| crystal | symmetry | functional | result |
|---|---|---|---|
| C11H11NO6 | No. 2 | r2SCAN+rVV10 | electron density-of-states effective mass 9.6 m_e; electron effective density of states (Nc) at 300 K 7.5e+20 cm^-3; gap to the next-higher conduction band 0.01 eV; hole eff. mass 4.3 m_e; density-of-states mass m_d* for holes 6.6 m_e; effective density of states in the valence band at 300 K 4.2e+20 cm^-3 |
| K2Ca3F8 | No. 12 | r2SCAN meta-GGA | valence-band separation E_v1 − E_v2 0.00 eV |
| La4ZnAl | No. 12 | r2SCAN meta-GGA | C44 24.8 GPa; C55 25.9 GPa; C66 31.9 GPa; C15 -12.2 GPa; C25 -0.5 GPa; C35 6.5 GPa |
| Na2Nb2MoS6 | No. 155 | r2SCAN meta-GGA | Nb quadrupolar coupling constant C_Q (absolute value) 39.0 MHz; highest ν_NQR(Nb) 6.50 MHz; electric field gradient V_zz at Mo -4.11 ×10²¹ V/m²; EFG asymmetry parameter η at the Mo site 0.00; Mo quadrupolar coupling constant C_Q (absolute value) 2.19 MHz; highest ν_NQR(Mo) 0.657 MHz |
| α-Ho2Si2O7 | - | r2SCAN meta-GGA | effective mass of electrons 0.55 m_e |
| HfZrTiNi3PdAs4 | No. 6 | r2SCAN meta-GGA | Fermi-level density of states g(E_F) in the presence of SOC 0.14 per eV per atom |
| Ca2Al2SiO7 | P21 | r2SCAN meta-GGA | C11 176 GPa; C12 57.2 GPa; C13 57.0 GPa; C22 208 GPa; C23 84.9 GPa; C33 204 GPa |
| Sr2TmBiO6 | R-3 | r2SCAN meta-GGA | ΔE_f -2.7 eV/atom |
| KLiIn2O4 | No. 63 | r2SCAN meta-GGA | energy above the convex hull 44 meV/atom; E_coh 4.16 eV/atom; ρ 5.58 g/cm^3 |
| Ni2CoSe4 | C2/m | r2SCAN meta-GGA | highest spin moment in any atom-centred sphere 1.05 Bohr magnetons |
| GaSnBr3 | No. 161 | r2SCAN+rVV10 shifted to the HSE06 gap | E_onset (direct absorption, α = 1/μm) 3.68 eV; calculated E_onset − E_g 0.22 eV; E_onset (direct absorption, α = 10/μm) 3.80 eV; direct optical absorption coefficient α at λ = 589 nm 0.00 per μm; limiting efficiency of a 0.5-micrometre-thick solar cell based on the direct absorption spectrum 0.6 % |
| FeCo2 | No. 12 | r2SCAN meta-GGA | net magnetic moment μ 2.2 Bohr magnetons per atom |